Simulation summary

Formula; Space group; Case; Functional; Remark; Result
SiH3SiHSiH3 on the Si-precovered (16.9 atoms nm⁻²), Si-terminated tetragonal MoSi2(112) surface; -; A = 1.24 nm²; rev-vdW-DF2; "the surface itself rearranges; the layer rearranges into a lower form than its reference; the layer has a lower arrangement that the search missed"; "net Bader charge on the adsorbate -0.01 e; work function change on adsorption -0.17 eV; highest harmonic wavenumber of the adsorbate 2151 cm-1"
chlorinated (-111) facet of m-HfO2 carrying 9.2 Cl per square nanometre; -; reaction Hf* + 4 Cl* + 2 PMe3(g) → Hf vacancy + HfCl4(PMe3)2(g) at a top Hf atom (originally bonded to 4 O and 3 Cl), cell area 1.31 nm²; rev-vdW-DF2//r2SCAN+rVV10; "not checked against measurements; includes the strain of a crowded layer; may include a rearrangement of the surface"; overall reaction energy per atom removed -1.04 eV
bare WC(0001), ending in W; -; "reaction Ru(EtCp)2 → C14H17Ru* + H* (by C-H scission; Ru(EtCp)2 = bis(ethylcyclopentadienyl)ruthenium) at a full inhibitor layer of aniline (bound by aniline → C6H6N* + ½ H2; 3.4 per nm²), less one molecule per cell,, 0.88 nm² cell"; optB88-vdW//r2SCAN+rVV10; not checked against measurements; "transition-state energy (relative to the separated reactants) -0.74 eV; shift of the transition-state energy by the inhibitor (inhibited less uninhibited surface, each at its best site) 1.65 eV; reaction energy (from the separated reactants to the adsorbed products) -1.74 eV"
gas-phase dissociative electron attachment e⁻ + AsCl2(OEt) → AsCl2⁻ + OEt; -; -; r2SCAN-D4//ωB97X-D3(BJ); "not checked against measurements; a ground state's spin is unsure; a structure keeps a stray imaginary mode"; thermochemical threshold energy at 0 K 1.36 eV
cubic NNb; Fm-3m; [111] tensile deformation with full transverse and shear relaxation; r2SCAN; in r2SCAN the structure is unstable, or nearly so, even before it's strained; "true tensile stress (at 15% tensile strain) 25.5 GPa; true tensile stress (at 17.5% tensile strain) 32.6 GPa; true tensile stress (at 20% tensile strain) 40.5 GPa; true tensile stress (at 22.5% tensile strain) 48.8 GPa; true tensile stress (at 25% tensile strain) 57.1 GPa; true tensile stress (at 27.5% tensile strain) 64.8 GPa"
bixbyite In2O3; -; Zn(In)-F(O) pair, charge 0, on the In site with 6 O at 2.13 to 2.23 Å, atom: O with 1 Zn at 2.04 Å and 3 In at 2.16 to 2.20 Å, 2.0 Å from the defect; r2SCAN ΔSCF; such values missed their lab check; "core-level O 1s binding-energy shift (relative to the perfect crystal) -0.29 eV; initial-state part of the O 1s shift (relative to the perfect crystal) -0.28 eV; final-state (screening) part of the O 1s shift (relative to the perfect crystal) -0.01 eV"
amorphous phase of In-Ga-Zn-O with 3:1:2 cation stoichiometry; -; "O atom (of a hydroxyl; neighbours Zn at 2.14 Å (which has 5 O), In at 2.15 Å (6 O), In at 2.57 Å (6 O); H at 0.979 Å; 0.98 Å from the defect) at interstitial H (charge +1; as a hydroxyl; nearest metals Zn at 2.4 Å, In at 2.5 Å, In at 2.7 Å, Ga at 3.0 Å and In at 3.0 Å), broadening width 1 eV, energies corrected to reproduce the experimental peak in ZnO"; r2SCAN with a full core hole; "not checked against measurements; a learned potential made the glass"; "peak cross-section of the O K-edge absorption (1st of 3 peaks) 1.05 Mb; peak cross-section of the O K-edge absorption (2nd of 3 peaks) 1.12 Mb; peak cross-section of the O K-edge absorption (3rd of 3 peaks) 0.35 Mb"
Mo(110) with half a monolayer of O adsorbed at three-fold hollows in a (2×1) pattern; -; "C atom (in C2H6N; bonded to 3 H and N; one of 2 alike) of the adsorbed product of the step SiMe3(NMe2) → SiMe3* + NMe2*, surface coverage 0.89 nm⁻²"; r2SCAN on r2SCAN+rVV10 geometries; the product may have lower forms; "Bader charge of C (ground state) 0.35 e; Bader charge of C (with the core hole, counting its charge) -0.79 e; adsorbate's gain of Bader electrons with the core hole (which overstates the charge transfer) 0.46; range of the initial-state C 1s shifts over the like atoms (highest less lowest) 0.26 eV"